Computed values

anisotropic Eliashberg theory in r2SCAN predicts that Hf$_{2}$ZrC$_{3}$ in P$\bar{3}$m1, trigonal has a superconducting transition temperature from anisotropic Eliashberg theory with the r2SCAN functional of 0.0 K. anisotropic Eliashberg theory in r2SCAN predicts that ScHf$_{2}$N$_{3}$ in P$\bar{3}$m1, trigonal has a superconducting transition temperature from anisotropic Eliashberg theory with the r2SCAN functional of 4.7 K. anisotropic Eliashberg theory in r2SCAN gives Zr$_{4}$MoC$_{4}$ in I4/m, tetragonal a superconducting transition temperature from anisotropic Eliashberg theory with the r2SCAN functional of 2.3 K. anisotropic Eliashberg theory in r2SCAN gives Ta$_{2}$Te in P4/nmm, tetragonal a superconducting transition temperature from anisotropic Eliashberg theory with the r2SCAN functional of 11.4 K. anisotropic Eliashberg theory in r2SCAN predicts that LaScZn$_{4}$ in P6/mmm, hexagonal has a superconducting transition temperature from anisotropic Eliashberg theory with the r2SCAN functional of 1.1 K. anisotropic Eliashberg theory in r2SCAN predicts that D022 HfGa$_{3}$ has a superconducting transition temperature from anisotropic Eliashberg theory with the r2SCAN functional of 0.0 K. anisotropic Eliashberg theory in r2SCAN gives NdNiRuGe$_{2}$ in P4/nmm, tetragonal a superconducting transition temperature from anisotropic Eliashberg theory with the r2SCAN functional of 0.9 K. anisotropic Eliashberg theory in r2SCAN predicts that zirconium carbosulfide MAX phase in P6$_{3}$/mmc, hexagonal has a superconducting transition temperature from anisotropic Eliashberg theory with the r2SCAN functional of 0.0 K. anisotropic Eliashberg theory in r2SCAN predicts that TbPt2Sn in P6_3/mmc, no. 194 has a superconducting transition temperature from anisotropic Eliashberg theory with the r2SCAN functional of 0.0 K. anisotropic Eliashberg theory in r2SCAN predicts that Ho$_{3}$Pt$_{7}$Ge$_{4}$ in C2/m, monoclinic has a superconducting transition temperature from anisotropic Eliashberg theory with the r2SCAN functional of 1.2 K. anisotropic Eliashberg theory in r2SCAN predicts that Mg$_{2}$RuSi$_{2}$ in C2/m, monoclinic has a superconducting transition temperature from anisotropic Eliashberg theory with the r2SCAN functional of 0.3 K. anisotropic Eliashberg theory in r2SCAN gives Ti3C2N in Immm a superconducting transition temperature from anisotropic Eliashberg theory with the r2SCAN functional of 0.6 K. anisotropic Eliashberg theory in r2SCAN gives AlB2-type hafnium diboride in P6/mmm, hexagonal a superconducting transition temperature from anisotropic Eliashberg theory with the r2SCAN functional of 0.0 K. anisotropic Eliashberg theory in r2SCAN gives CaSmGa$_{2}$Al$_{2}$ in Imm2, orthorhombic a superconducting transition temperature from anisotropic Eliashberg theory with the r2SCAN functional of 1.7 K. anisotropic Eliashberg theory in r2SCAN gives ScPt$_{2}$Si in Pnma, orthorhombic a superconducting transition temperature from anisotropic Eliashberg theory with the r2SCAN functional of 0.0 K. anisotropic Eliashberg theory in r2SCAN predicts that Ti4WC5 in C2/m has a superconducting transition temperature from anisotropic Eliashberg theory with the r2SCAN functional of 2.2 K.